First-principles data

| Formula | System | Theory | Remark | Infrared intensity (per cell, field normal to the surface) [km/mol] |
|---|---|---|---|---|
| OH-terminated α-cristobalite SiO2(101) with 4.9 single Si-OH groups per nm² | band of the Hf-N stretch of N bonded to two C and Hf (mixed with the skeletal bend at N bonded to two C and Hf; the lower in wavenumber of 2 such; one mode per cell) at the reacting site before the step O-Hf(C5H5)(NMe2)2* → O-HfH(C5H5)(NMe2)* + MeN=CH2 (earlier: HfCp(NMe2)3 binds at O-H and loses NMe2 as HNMe2), simulation cell of 1.6 nm² | PBEsol | not checked against measurements | 0.4 |